Within LAK on r²SCAN geometries, a Zn atom (bonded to 4 O; 3.96 Å from the defect) at an O vacancy holding two H (charge +2; as one H on metal and a hydroxyl; the missing O was bonded to 3 In and 1 Zn; nearest metals Zn at 1.9 Å, In at 2.0 Å, In at 2.3 Å, In at 2.9 Å and Zn at 3.7 Å) in In-Ga-Zn oxide (amorphous, 1:1:2 metal atomic ratio) (remark: such values missed their lab check; a learned potential made the glass) is found to have a quadrupole coupling C_Q of ⁶⁷Zn of 25.9 MHz.
Within r²SCAN, a Zn atom (bonded to 4 O; 3.25 Å from the defect) at an O vacancy holding two H (charge 0; as two H on metals; the missing O was bonded to 3 In and 1 Ga; nearest metals Ga at 1.9 Å, In at 2.3 Å, In at 2.4 Å, In at 2.8 Å and In at 3.6 Å) in amorphous InGaZnO4 of low density (5.53 g/cm³) (remark: such values missed their lab check; a learned potential made the glass; includes a lasting rearrangement of the glass) is found to have a quadrupole coupling C_Q of ⁶⁷Zn of 23.1 MHz and a field-gradient asymmetry η of 0.83.
A Zn atom (bonded to 4 O at 1.91 to 2.12 Å) in In-Ga-Zn oxide (amorphous, 1:3:6 metal atomic ratio) (pristine, quenched model 1) was studied in LAK on r²SCAN geometries (remark: such values missed their lab check; a learned potential made the glass), where its quadrupole coupling C_Q of ⁶⁷Zn equals 22.3 MHz.
A Zn atom (neighbours O at 2.00, 2.01 and 2.02 Å; H at 1.67 Å; nearest metal Zn at 2.80 Å; 1.67 Å from the defect) at interstitial H (charge -1; as H on metal; nearest metals Zn at 1.7 Å, Zn at 1.7 Å, Zn at 2.5 Å, Zn at 2.7 Å and Zn at 2.8 Å) in amorphous In-Zn oxide (In:Zn = 1:3) was studied in r²SCAN (remark: such values missed their lab check; a learned potential made the glass; usually not the lowest form at this charge), where its quadrupole coupling C_Q of ⁶⁷Zn equals -16.2 MHz and its field-gradient asymmetry η equals 0.41.